First-principles data

* Ti4TaRu5(101) surface (No. 123), 12.0 Å film: GAM work function Φ 3.59 eV